1. Sr3Ti2RhO9 (P-3m1): HISS maximum atom-resolved spin moment 0.675 μB
2. Ta4AlS8 (I-4m2), neutral N_{i}, supercell size: 26 atoms, reference: pure elements: PBEsol formation enthalpy 1.72 eV
3. Hf3S2SeTe3, neutral Se_{Te} in a sheet, 36-atom simulation cell: LDA E_vac − E_CBM 4.97 eV
4. Lu2ScAlO6 (C2/m), Zr_{Sc}, 1 in every 4 substituted: PBEsol total spin magnetic moment of the cell 0.926 μB, maximum atom-resolved spin moment 0.228 μB
5. LaFeSi2 (Cmcm), Al substituting for Si (5-fold site), 1 in 16: PBEsol density of electronic states g(E) within roughly 0.4 eV on either side of the Fermi level 0.660 states/eV per atom
6. Hf6Si2P (P-62m): SOGGA theoretical E_gap 0.00 eV
7. HfTi4MoN6 (C2/m), (100) face, 13.6 Å thick film: HSE06 density of electronic states g(E) within roughly 0.2 eV on either side of the Fermi level 0.219 states/eV per atom
8. PdNi7 (R-3m), (11-20) surface, 3.8 Å film: r²SCAN net spin moment 0.76 μB per atom